According to DFT (PBEsol), the band of the O-H stretch of weakly hydrogen-bonded OH bonded to Si (the lower in wavenumber of 2 such; 2 modes per cell) at the reacting site before the step O-H* + SiMe3(NEt2) → O-SiMe2(NEt2)* + CH4 on α-cristobalite SiO2(101) with 4.9 single silanols per nm² (1.6 nm² cell) (remark: not checked against measurements; rough, from few k-points) has an IR band intensity per simulation cell (sum over both field directions parallel to the surface) of 1100 km/mol.